When orthorhombic Hf<sub>2</sub>Sb<sub>3</sub>Sc<sub>3</sub> (Cmcm, #63) is calculated with DFT-r2SCAN, the Wulff-averaged surface energy is 0.85 J/m^2, the area fraction of the dominant facet family in the Wulff shape is 53 %, the Wulff shape flatness is 1.56, the elongation of the equilibrium crystal habit is 1.01, the sphericity Ψ of the equilibrium particle shape is 0.84 and the energy of formation of a 5 nm nanocrystal is -0.668 eV atom⁻¹.
When RbTa(PO4)2 (C2/m) is calculated with DFT-r2SCAN, the Wulff-averaged surface energy is 0.47 J/m^2, the area fraction of the dominant facet family in the Wulff shape is 54 %, the Wulff shape flatness is 3.188, the elongation of the equilibrium crystal habit is 1.09, the sphericity Ψ of the equilibrium particle shape is 0.72 and the energy of formation of a 5 nm nanocrystal is -2.598 eV atom⁻¹.
We ran DFT-r2SCAN on monoclinic HfO<sub>2</sub> and found that its Wulff-averaged surface energy is 1.40 J/m^2, its area fraction of the dominant facet family in the Wulff shape is 48 %, its Wulff shape flatness is 1.12, its elongation of the equilibrium crystal habit is 1.05, its sphericity Ψ of the equilibrium particle shape is 0.893 and its energy of formation of a 5 nm nanocrystal is -3.666 eV atom⁻¹.
We ran DFT-r2SCAN on B20 RuSi and found that its Wulff-averaged surface energy is 2.347 J/m^2, its Wulff shape flatness is 1, its elongation of the equilibrium crystal habit is 1 and its energy of formation of a 5 nm nanocrystal is -0.419 eV atom⁻¹.
When AuTi5N4 (P6_3/mmc) is calculated with DFT-r2SCAN, the Wulff-averaged surface energy is 1.974 J/m^2, the Wulff shape flatness is 1.04, the elongation of the equilibrium crystal habit is 1, the sphericity Ψ of the equilibrium particle shape is 0.93 and the energy of formation of a 5 nm nanocrystal is -1.473 eV atom⁻¹.
When hexagonal In<sub>2</sub>MgN<sub>2</sub> (P6<sub>3</sub>/mmc, #194) is calculated with r2SCAN+rVV10, the Wulff-averaged surface energy is 1.55 J/m^2, the area fraction of the dominant facet family in the Wulff shape is 35 %, the Wulff shape flatness is 1, the elongation of the equilibrium crystal habit is 1.35, the sphericity Ψ of the equilibrium particle shape is 0.95 and the energy of formation of a 5 nm nanocrystal is -0.230 eV atom⁻¹.
When chalcopyrite-ordered GaSb<sub>0.5</sub>As<sub>0.5</sub> is calculated with r2SCAN+rVV10, the Wulff-averaged surface energy is 0.774 J/m^2, the area fraction of the dominant facet family in the Wulff shape is 53 %, the Wulff shape flatness is 1, the elongation of the equilibrium crystal habit is 1.03, the sphericity Ψ of the equilibrium particle shape is 0.94 and the energy of formation of a 5 nm nanocrystal is -0.151 eV atom⁻¹.
When tetragonal AsNb<sub>3</sub> (P4<sub>2</sub>/n, #86) is calculated with r2SCAN+rVV10, the Wulff-averaged surface energy is 2.26 J/m^2, the area fraction of the dominant facet family in the Wulff shape is 38 %, the Wulff shape flatness is 1, the elongation of the equilibrium crystal habit is 1.16, the sphericity Ψ of the equilibrium particle shape is 0.94 and the energy of formation of a 5 nm nanocrystal is -0.217 eV atom⁻¹.
When InRuO4 (P2/c) is calculated with DFT-r2SCAN, the Wulff-averaged surface energy is 1.19 J/m^2, the area fraction of the dominant facet family in the Wulff shape is 36 %, the Wulff shape flatness is 1.01, the elongation of the equilibrium crystal habit is 1.44, the sphericity Ψ of the equilibrium particle shape is 0.91 and the energy of formation of a 5 nm nanocrystal is -1.260 eV atom⁻¹.
When orthorhombic Au<sub>2</sub>CuSr<sub>3</sub> (Cmcm, #63) is calculated with r2SCAN+rVV10, the Wulff-averaged surface energy is 0.68 J/m^2, the area fraction of the dominant facet family in the Wulff shape is 41 %, the Wulff shape flatness is 1.224, the elongation of the equilibrium crystal habit is 1, the sphericity Ψ of the equilibrium particle shape is 0.92 and the energy of formation of a 5 nm nanocrystal is -0.374 eV atom⁻¹.
When monoclinic As<sub>2</sub>Te<sub>4</sub>Zr<sub>5</sub> (C2/m, #12) is calculated with r2SCAN+rVV10, the Wulff-averaged surface energy is 0.753 J/m^2, the area fraction of the dominant facet family in the Wulff shape is 41 %, the Wulff shape flatness is 1.39, the elongation of the equilibrium crystal habit is 1.02, the sphericity Ψ of the equilibrium particle shape is 0.84 and the energy of formation of a 5 nm nanocrystal is -1.020 eV atom⁻¹.
We ran r2SCAN+rVV10 on tetragonal B<sub>2</sub>CoMn<sub>2</sub> (P4/mbm, #127) and found that its Wulff-averaged surface energy is 3.128 J/m^2, its area fraction of the dominant facet family in the Wulff shape is 36 %, its Wulff shape flatness is 1, its elongation of the equilibrium crystal habit is 1, its sphericity Ψ of the equilibrium particle shape is 0.95 and its energy of formation of a 5 nm nanocrystal is -0.202 eV atom⁻¹.
We ran DFT-r2SCAN on MnIr2 (Cmmm) and found that its Wulff-averaged surface energy is 2.44 J/m^2, its Wulff shape flatness is 1.03, its elongation of the equilibrium crystal habit is 1, its sphericity Ψ of the equilibrium particle shape is 0.93 and its energy of formation of a 5 nm nanocrystal is -0.030 eV atom⁻¹.
When rhombohedral B<sub>2</sub>Cr (R-3m, #166) is calculated with DFT-r2SCAN (remark: with most of the surface rearranged), the Wulff-averaged surface energy is 2.626 J/m^2, the Wulff shape flatness is 1, the elongation of the equilibrium crystal habit is 1.14, the sphericity Ψ of the equilibrium particle shape is 0.95 and the energy of formation of a 5 nm nanocrystal is -0.178 eV atom⁻¹.
We ran DFT-PBEsol on tetragonal CdHg<sub>4</sub>Se<sub>4</sub>Te (I-4m2, #119) and found that its Wulff-averaged surface energy is 0.21 J/m^2, its area fraction of the dominant facet family in the Wulff shape is 35 %, its Wulff shape flatness is 1.25, its elongation of the equilibrium crystal habit is 1, its sphericity Ψ of the equilibrium particle shape is 0.92 and its energy of formation of a 5 nm nanocrystal is -0.208 eV atom⁻¹.
We ran r2SCAN+rVV10 on orthorhombic GeNTi<sub>3</sub> (Cmcm, #63) and found that its Wulff-averaged surface energy is 2.27 J/m^2, its area fraction of the dominant facet family in the Wulff shape is 51 %, its Wulff shape flatness is 1.02, its elongation of the equilibrium crystal habit is 1.18, its sphericity Ψ of the equilibrium particle shape is 0.91 and its energy of formation of a 5 nm nanocrystal is -1.059 eV atom⁻¹.
We ran DFT-r2SCAN on monoclinic N<sub>4</sub>Sc<sub>2</sub>Zr<sub>3</sub> (C2/m, #12) and found that its Wulff-averaged surface energy is 1.56 J/m^2, its area fraction of the dominant facet family in the Wulff shape is 64 %, its Wulff shape flatness is 1.051, its elongation of the equilibrium crystal habit is 1.02, its sphericity Ψ of the equilibrium particle shape is 0.83 and its energy of formation of a 5 nm nanocrystal is -1.655 eV atom⁻¹.
We ran r2SCAN+U on orthorhombic CoCs<sub>2</sub>O<sub>3</sub> (Cmcm, #63) and found that its Wulff-averaged surface energy is 0.25 J/m^2, its area fraction of the dominant facet family in the Wulff shape is 55 %, its Wulff shape flatness is 2.23, its elongation of the equilibrium crystal habit is 1.148, its sphericity Ψ of the equilibrium particle shape is 0.78 and its energy of formation of a 5 nm nanocrystal is -1.324 eV atom⁻¹.
We ran r2SCAN+D4 on ZrGeTe4 (Cmc21) and found that its Wulff-averaged surface energy is 0.29 J/m^2.
When cubic TiW<sub>7</sub> (Im-3m, #229) is calculated with DFT-PBEsol, the Wulff-averaged surface energy is 3.58 J/m^2, the Wulff shape flatness is 1, the elongation of the equilibrium crystal habit is 1, the sphericity Ψ of the equilibrium particle shape is 0.96 and the energy of formation of a 5 nm nanocrystal is 0.363 eV atom⁻¹.
When orthorhombic La<sub>3</sub>PtSi<sub>3</sub> (Imm2, #44) is calculated with r2SCAN+rVV10, the Wulff-averaged surface energy is 1.02 J/m^2, the area fraction of the dominant facet family in the Wulff shape is 43 %, the Wulff shape flatness is 1.27, the elongation of the equilibrium crystal habit is 1.12, the sphericity Ψ of the equilibrium particle shape is 0.89 and the energy of formation of a 5 nm nanocrystal is -0.723 eV atom⁻¹.
When orthorhombic C<sub>4</sub>Ti<sub>3</sub>V (Cmmm, #65) is calculated with DFT-PBEsol, the Wulff-averaged surface energy is 1.704 J/m^2, the Wulff shape flatness is 1, the elongation of the equilibrium crystal habit is 1.05, the sphericity Ψ of the equilibrium particle shape is 0.81 and the energy of formation of a 5 nm nanocrystal is -0.666 eV atom⁻¹.
We ran rev-vdW-DF2 on vulcanite CuTe and found that its Wulff-averaged surface energy is 0.33 J/m^2, its area fraction of the dominant facet family in the Wulff shape is 49 %, its Wulff shape flatness is 2.19, its elongation of the equilibrium crystal habit is 1.67, its sphericity Ψ of the equilibrium particle shape is 0.77 and its energy of formation of a 5 nm nanocrystal is 0.030 eV atom⁻¹.
We ran r2SCAN+rVV10 on orthorhombic In<sub>5</sub>La (Cmmm, #65) and found that its Wulff-averaged surface energy is 0.71 J/m^2, its Wulff shape flatness is 1.036, its elongation of the equilibrium crystal habit is 1.04, its sphericity Ψ of the equilibrium particle shape is 0.94 and its energy of formation of a 5 nm nanocrystal is -0.220 eV atom⁻¹.